First-principles data

Tl2TbBiSe4 [P2/m] by r²SCAN+rVV10 -> DOS effective mass m_d* of the conduction band 0.29 m_0, N_C (300 K) 3.9e+18 cm⁻³, energy difference between the first and second conduction bands 0.44 eV, m_h 0.36 m_0, m_h* (DOS) 0.37 m_0, hole effective density of states (Nv) at 300 K 5.6e+18 cm⁻³
Bi2HgO4 [C2/m] by r²SCAN+rVV10 -> electron effective mass parallel to the layers 0.65 m_0, DOS effective mass m_d* of the conduction band 1.2 m_0, N_C (300 K) 3.3e+19 cm⁻³, energy difference between the first and second conduction bands 0.26 eV, m_h 1.2 m_0, hole effective mass parallel to the layers 1.2 m_0
Rb2Li2HfSe4 [C2/m] by r²SCAN with spin–orbit coupling -> valence-band spin splitting 0.00 meV, VB spin-splitting coefficient α 0.00 eV Å, energy separation of the spin-split conduction bands 0.00 meV, spin-splitting coefficient α_CB 0.00 eV Å
LiHg2Cl5 [P1] by r²SCAN+rVV10 -> E_form -1.11 eV atom⁻¹
SrIr3Sn2 [P6/mmm] by r²SCAN -> mean Bader effective charge Q_B of Sr 1.45 e, mean Bader effective charge Q_B of Ir -0.92 e, mean Bader effective charge Q_B of Sn 0.66 e
MgRh4Ga3 [Pmmm] by r²SCAN -> average interband dielectric loss factor ε″ over the 800–2500 nm band 22
Sc5In6 [Immm] by r²SCAN -> magnetic moment 0.11 Bohr magnetons per atom
FeCo6 [R-3m] by r²SCAN -> ħω_p (intraband, unscreened) 7.65 eV, unscreened plasma energy (minimum over polarisation directions) 7.52 eV, first (lowest) plasmon energy 15.39 eV, −ε_1/ε_2 at 633 nm 0.13, solar absorptance at zero transmittance 30 %, VLT (10 nm film) 28 %